Calculated properties

Formula & Symmetry & Case & Method & Remark & Result \\
\hline
BaAg2ZrTe4 & Cmm2 & - & DFT (PBE) & - & K$_0$ 18 GPa \\
SiO$_2$ & P6$_2$22 & uniaxial strain ∥ [0001]: +1%, transverse dimensions constant & CHGNet 0.3.0 (machine-learned potential) & - & lowest zone-centre optic mode frequency (negative when imaginary) 42.21 1/cm \\
MgZnS2 & P4/mmm & - & r2SCAN meta-GGA & - & average volume per atom 17 Å3/atom \\
Al$_2$Ga$_3$InN$_6$ & Cm & +2% [010] uniaxial strain & rSCAN & - & average electron effective mass 0.21 m_e \\
In3Sb & Pmm2 & -2.4% biaxial strain in the (100) plane & DFT-LDA & doubtful & DOS near E$_F$ (about ±0.2 eV) 0.497 states/eV per atom; ⟨v$_F$⟩ 8.090 10⁵ m/s; E$_{strained}$ − E$_{unstrained}$ 9.660 meV atom⁻¹ \\
ordered Mg$_{0.5}$Hg$_{0.5}$Cl$_2$ & P$\bar{4}$m2 & pressurized to 1 GPa & PBE+D3(BJ) & - & calculated smallest direct gap 2.201 eV \\
ordered Sr$_{0.5}$Ca$_{0.5}$O & R$\bar{3}$m & uniaxial strain ∥ [0001]: +2.4%, transverse dimensions constant & DFT-LDA & doubtful: the differences between the cells may be largely numerical noise or rounding & average electron effective mass 0.53 m_e \\
ZnHg$_2$SeTe$_2$ & I$\bar{4}$m2 & - & Stillinger-Weber (force field) & - & average volume per atom 30 Å3/atom \\
TiCrLiO$_4$ & Imma & +0.8% isotropic strain within the (010) plane & DFT (PBEsol) & - & maximum first-shell Cr–neighbour separation r$_{max}$ 1.990 Å; ε$_⊥$ (normal to the (010) plane) -0.466 % \\
ordered K$_{0.5}$Li$_{0.5}$TaO$_3$ & R3 & -1.5% isotropic strain within the (0001) plane & r2SCAN meta-GGA & - & average volume per atom 12 Å3/atom \\
LuLaO$_3$ & P3m1 & sheared by +4.5% between the [0001] and [1$\bar{1}$00] axes & DFT (PBE) & - & E$_{strained}$ − E$_{unstrained}$ 5.396 meV atom⁻¹; tangential stress 2.533 GPa \\
WP$_2$ & P6$_3$/mmc & - & SCAN & doubtful: the gap is so narrow that the bands may be crossed or inverted & calculated smallest direct gap 0.418 eV \\